DFT results

bare Ru(0001), surface Ru atom (bonded to 9 Ru, and to Al of the adsorbate; level with the adsorbate-free surface's top heavy atom; one of 2 alike) beside reacted AlHMe2 (split into CH4Al (on Ru) and CH3 (on Ru)), coverage 0.99 per nm²; RPBE ΔSCF on r2SCAN+rVV10 geometries (remark: its lab check passed, but had no case like this; other products may be lower); Ru 3d5/2 core-level binding energy relative to EF (calibrated against one experimental peak) 279.56 eV; Ru 3d5/2 binding energy shift relative to the substrate peak -0.44 eV